Calculated properties

| Crystal | Space group | Method | Remark | Energy of mixing from AgCoS2 and AgCoSe2 in the R-3m structure [meV/atom] |
|---|---|---|---|---|
| AgCoSeS | Cm | LDA+U | doubtful: it includes the strain energy of another functional's geometry | 3.820 |